Compound, Symmetry, System, Theory, Remark, Result
Ni3Si, Pm-3m, "Mo on Si's site, rich limits set by the pure elements or spontaneous vacancies, ignoring other compounds", PBEsol on r2SCAN geometries, not checked against measurements, "solution energy (Ni-rich, Mo from bulk Mo) -0.05 eV; solution energy (Si-rich, Mo from bulk Mo) 2.07 eV"
Ti2CN, I4_1/amd, "tin at an interstitial site (Sn_i), ordered phase of the alloy", RPBE on r2SCAN geometries, not checked against measurements; it pushes an atom of N off its site, solution energy (against bulk Sn) 11.88 eV
Co atom inserted into amorphous Y2O3, -, "q = +1, EF = Eg/2 above the VBM, average of the lowest-energy sites of all cells", r2SCAN, not checked against measurements; a learned potential made the glass; the glass settled further in some cells, solution energy (against bulk Co) 0.71 eV; solution energy (against a free Co atom) -3.92 eV
Mo3Si (molybdenum silicide), Pm-3n, chromium at an interstitial site (Cr_i), optB86b-vdW on r2SCAN geometries, not checked against measurements, solution energy (against bulk Cr) 5.57 eV